Calculated properties

crystal & space group & functional & result \\
\hline
NbV2W9 & Immm & DFT-r2SCAN & calculated density 16.41 g/cm³; average distance from each atom to its closest neighbor 2.700 Å; lattice parameter a 4.453 Å; unit cell dimension b 6.298 Å; unit cell dimension c 13.35 Å; average distance from V to its 8 nearest neighbors 2.715 Å \\
monoclinic NbTi$_2$Ge & No. 11 & DFT-r2SCAN & calculated density 6.645 g/cm³; average distance from each atom to its closest neighbor 2.708 Å; lattice parameter a 5.541 Å; unit cell dimension b 4.612 Å; unit cell dimension c 5.562 Å; β (conventional cell) 113.3 deg \\
monoclinic Na$_5$HCl$_4$ & No. 12 & DFT-r2SCAN & calculated density 2.076 g/cm³; average distance from each atom to its closest neighbor 2.689 Å; lattice parameter a 12.86 Å; unit cell dimension b 3.869 Å; unit cell dimension c 9.513 Å; β (conventional cell) 119.4 deg \\
monoclinic Sc$_6$AsP$_2$Sb$_2$Bi & No. 12 & DFT-r2SCAN & calculated density 5.279 g/cm³; average distance from each atom to its closest neighbor 2.748 Å; lattice parameter a 17.53 Å; unit cell dimension b 3.957 Å; unit cell dimension c 8.066 Å; β (conventional cell) 105.0 deg \\
monoclinic In$_3$Zn$_6$Y$_2$LaMg$_3$ & No. 5 & DFT-r2SCAN & calculated density 5.824 g/cm³; average distance from each atom to its closest neighbor 2.685 Å; lattice parameter a 6.099 Å; unit cell dimension b 18.44 Å; unit cell dimension c 6.463 Å; β (conventional cell) 117.9 deg \\
monoclinic Ti$_2$Hf$_2$CdMgO$_{10}$ & No. 8 & DFT-r2SCAN & calculated density 6.065 g/cm³; average distance from each atom to its closest neighbor 1.961 Å; lattice parameter a 10.17 Å; unit cell dimension b 3.854 Å; unit cell dimension c 10.47 Å; β (conventional cell) 90.41 deg \\
orthorhombic Ti$_2$ZrHf$_3$Ge$_3$ & No. 38 & DFT-r2SCAN & calculated density 9.440 g/cm³; average distance from each atom to its closest neighbor 2.687 Å; lattice parameter a 3.712 Å; unit cell dimension b 12.37 Å; unit cell dimension c 7.206 Å; average distance from Ti to its 4 nearest neighbors 2.632 Å \\
orthorhombic AgCuBa$_4$O$_8$ & No. 65 & DFT-r2SCAN & calculated density 6.508 g/cm³; average distance from each atom to its closest neighbor 2.181 Å; lattice parameter a 5.766 Å; unit cell dimension b 13.01 Å; unit cell dimension c 5.773 Å; average distance from Cu to its 6 nearest neighbors 1.962 Å \\
tetragonal CuFe$_2$Ti$_2$Zr & No. 107 & DFT-r2SCAN & calculated density 7.029 g/cm³; average distance from each atom to its closest neighbor 2.598 Å; lattice parameter a 4.261 Å; unit cell dimension c 18.85 Å; average distance from Zr to its 8 nearest neighbors 2.683 Å; average distance from Ti to its 8 nearest neighbors 2.632 Å \\
cubic Ga$_3$AlCu$_4$Zr$_4$ & No. 215 & DFT-r2SCAN & calculated density 6.675 g/cm³; average distance from each atom to its closest neighbor 2.582 Å; lattice parameter a 5.970 Å; average distance from Cu to its 8 nearest neighbors 2.585 Å \\
monoclinic Ni$_6$Rh$_3$VTa$_2$ & No. 12 & DFT-r2SCAN & calculated density 11.85 g/cm³; average distance from each atom to its closest neighbor 2.562 Å; lattice parameter a 9.107 Å; unit cell dimension b 5.177 Å; unit cell dimension c 6.385 Å; β (conventional cell) 91.32 deg \\
monoclinic Si$_3$Ge$_2$C$_3$ & No. 5 & DFT-r2SCAN & calculated density 4.170 g/cm³; average distance from each atom to its closest neighbor 1.984 Å; lattice parameter a 10.47 Å; unit cell dimension b 4.741 Å; unit cell dimension c 4.743 Å; β (conventional cell) 116.0 deg \\